First-principles data

In2AlGa5B2P10 (space group Cm) by PET-OMat-S (machine-learned potential) -> Hill-averaged shear modulus GH 44.27 GPa, Young's modulus E in the Hill approximation 111.7 GPa, maximum zone-centre phonon frequency ω_max of the modelled cell 707.7 cm⁻¹, formation energy referenced to the R3m phases of InGa3BP5 and InAl3BP5 0.494 meV atom⁻¹, VRH Poisson's ratio 0.262, calculated Vickers hardness (empirical relation) 6.685 GPa
SrCo2GeP (space group I4mm, tetragonal) by r2SCAN meta-GGA -> average DOS within approximately ±0.2 eV of the Fermi level 0.462 states/eV per atom
MgPb2Sn2S5 (space group R3m, rhombohedral) by r2SCAN meta-GGA -> unit-cell edge length a 4.062 Å, cell length c 50.50 Å
ordered W0.5Mo0.5 (space group R3, rhombohedral), neutral vacancy on the W sublattice (V_W) (14-fold site), 32-atom supercell, W-rich conditions by HSE06 hybrid DFT (remark: doubtful: it includes the strain energy of another functional's geometry) -> defect formation enthalpy ΔHf 4.16 eV
Mn3Co2Pt2Ni5 (space group Pm, monoclinic), neutral antisite Co on the Mn sublattice (Co_Mn) (next to 4 Co, 4 Ni and 4 Pt), supercell size: 24 atoms, reference: pure elements by r2SCAN+rVV10 (remark: doubtful: it includes the strain energy of another functional's geometry) -> defect formation enthalpy ΔHf 0.78 eV
Sr2PtLi (space group Cm, monoclinic) by HSE06 hybrid DFT -> V/N 33.2 Å³ per atom
Cs4CuAgNb2S8 (space group F222) by HSE06 hybrid DFT -> V/N 32.9 Å³ per atom
TiPdSi(110) slab (space group Pnma, orthorhombic), t_film = 6.4 Å by HSE06 hybrid DFT -> vacuum work function 3.98 eV
AgCu2Zn3(110) slab (space group P4/mmm, tetragonal), t_film = 8.0 Å by r2SCAN meta-GGA (remark: doubtful) -> average DOS within approximately ±0.2 eV of the Fermi level 0.380 states/eV per atom
Pd3NiGe4 (space group Pm, monoclinic), As replacing Ge (As_Ge) (next to 2 Ge, 2 Ni and 4 Pd), 1 out of 16 by r2SCAN meta-GGA -> unit-cell edge length a 5.697 Å, b-axis length 3.526 Å, cell length c 6.179 Å, ⟨d⟩ from the doped site to its 8 NNs 2.633 Å, volume change per atom 0.417 %
Ba2IrZnN (space group P4/mmm, tetragonal) by HSE06 hybrid DFT -> average DOS within approximately ±0.4 eV of the Fermi level 0.400 states/eV per atom
MoRu6Al5(001) slab (space group Immm, orthorhombic), t_film = 19.0 Å by r2SCAN+D3(BJ) -> vacuum work function 4.69 eV